{"compound": "In3P3S8Se4", "space_group": "C2", "method": "HSE06+D3", "calculated Eg^dir [eV]": 3.15}
{"compound": "Bi2OSTe", "space_group": "P4/nmm", "method": "HSE", "calculated Eg^dir [eV]": 0.58}
{"compound": "Cs2F4Sr", "space_group": "I4/mmm", "method": "HSE", "calculated Eg^dir [eV]": 7.72}
{"compound": "AgCuGeS4Sr", "space_group": "I-4", "method": "HSE06+D3", "calculated Eg^dir [eV]": 2.03, "calculated Eg^SOC [eV]": 1.91, "ρ_calc [g cm⁻³]": 4.68, "energy relative to competing phases [meV per atom]": 4}
{"compound": "AlCu2InSe4", "space_group": "I-4", "method": "HSE", "calculated Eg^dir [eV]": 1.50, "calculated Eg^SOC [eV]": 1.43, "ρ_calc [g cm⁻³]": 5.19, "energy relative to competing phases [meV per atom]": 3}
{"compound": "AsRhSe", "space_group": "Pca21", "method": "HSE", "calculated Eg^dir [eV]": 1.47, "calculated Eg^SOC [eV]": 1.21}
{"compound": "As2GaIn", "space_group": "Pmn21", "observed": "Ga0.5In0.5As (alloy): band gap 0.8 eV (polycrystal, 100 K, direct, n = 5e16 to 2.5e18 cm-3, photoconductivity); Ga0.5In0.5As (alloy, F-43m): band gap 0.75 eV", "method": "HSE", "calculated Eg^dir [eV]": 0.69, "calculated Eg^SOC [eV]": 0.62}
{"compound": "BiSe2", "space_group": "C2/m", "method": "HSE", "calculated Eg^dir [eV]": 1.21, "calculated Eg^SOC [eV]": 0.65}
{"compound": "O4SiZr", "space_group": "I41/amd", "method": "HSE", "calculated Eg^dir [eV]": 6.73}
{"compound": "Rb3SSe3V", "space_group": "Pnma", "method": "r2SCAN+rVV10", "calculated Eg^dir [eV]": 1.64}
{"compound": "Cd4Ni3O10", "space_group": "P21/c", "method": "HSE", "calculated Eg^dir [eV]": 2.05}
{"compound": "TlPa7O19", "space_group": "P-6c2", "method": "HSE", "calculated Eg^dir [eV]": 3.04}
{"compound": "HfMgO12W3", "space_group": "P213", "method": "HSE", "calculated Eg^dir [eV]": 5.71}
{"compound": "Be2CdMgS4", "space_group": "Pc", "method": "HSE", "calculated Eg^dir [eV]": 4.08}
{"compound": "Br4Nb3Se8", "space_group": "Ccce", "method": "r2SCAN+rVV10", "calculated Eg^dir [eV]": 0.43}
{"compound": "Al2Se3", "space_group": "Imm2", "observed": "Al2Se3 (defect wurtzite, P63mc): band gap 3.1 eV (300 K); Al2Se3 (α): band gap 3.1 eV", "method": "HSE", "calculated Eg^dir [eV]": 2.45, "calculated Eg^SOC [eV]": 2.45}
{"compound": "CuHoO4Zn2", "space_group": "P-3m1", "method": "HSE", "remark": "4f levels left out", "calculated Eg^dir [eV]": 3.45}
{"compound": "As2CaO6", "space_group": "C2/c", "method": "HSE", "calculated Eg^dir [eV]": 5.20}
{"compound": "BO4Ta", "space_group": "I41/amd", "method": "HSE", "calculated Eg^dir [eV]": 5.29, "calculated Eg^SOC [eV]": 5.25}
{"compound": "Al5Bi3O12", "space_group": "Ia-3d", "method": "HSE", "calculated Eg^dir [eV]": 4.61}
{"compound": "AlAs2GaO8", "space_group": "P-1", "method": "HSE", "calculated Eg^dir [eV]": 3.61, "calculated Eg^SOC [eV]": 3.61}
{"compound": "AlPtTa", "space_group": "F-43m", "method": "r2SCANh", "calculated Eg^dir [eV]": 1.26, "ρ_calc [g cm⁻³]": 12.25, "energy relative to competing phases [meV per atom]": 13}
{"compound": "InN", "space_group": "F-43m", "observed": "band gap 0.61 eV (zincblende, direct), density 6.97 g/cm³ (cubic, X-ray)", "method": "HSE", "calculated Eg^dir [eV]": 0.50, "ρ_calc [g cm⁻³]": 6.91}
{"compound": "MgGa3SnP5", "space_group": "P1", "method": "HSE", "calculated Eg^dir [eV]": 2.30, "calculated Eg^SOC [eV]": 2.24}
{"compound": "CaHfN2", "space_group": "R-3m", "method": "HSE", "calculated Eg^dir [eV]": 2.34, "calculated Eg^SOC [eV]": 1.40}
{"compound": "V3O2(BO3)", "space_group": "P21212", "method": "HSE", "calculated Eg^dir [eV]": 1.42, "ρ_calc [g cm⁻³]": 4.59, "energy relative to competing phases [meV per atom]": -38}
{"compound": "Ca2MgSn3Te6", "space_group": "P-3m1", "method": "HSE06+D3", "calculated Eg^dir [eV]": 1.24, "calculated Eg^SOC [eV]": 0.86, "ρ_calc [g cm⁻³]": 5.70, "energy relative to competing phases [meV per atom]": 57}
{"compound": "As2Ga4In4O26Te3", "space_group": "R-3", "method": "HSE", "calculated Eg^dir [eV]": 1.55, "calculated Eg^SOC [eV]": 1.34}
{"compound": "Al7Li3Mg2Sb4Te8", "space_group": "P1", "method": "HSE", "calculated Eg^dir [eV]": 1.99, "calculated Eg^SOC [eV]": 1.82}
{"compound": "Ba4Ca4F19H5Sr4", "space_group": "P-42m", "method": "HSE", "calculated Eg^dir [eV]": 4.07, "calculated Eg^SOC [eV]": 4.07, "ρ_calc [g cm⁻³]": 3.95, "energy relative to competing phases [meV per atom]": 41}
{"compound": "AlS", "space_group": "P-62c", "method": "HSE", "calculated Eg^dir [eV]": 2.38}
{"compound": "EuMn3InAl7Te16", "space_group": "P1", "method": "HSE", "calculated Eg^dir [eV]": 2.24, "ρ_calc [g cm⁻³]": 4.70, "energy relative to competing phases [meV per atom]": 50}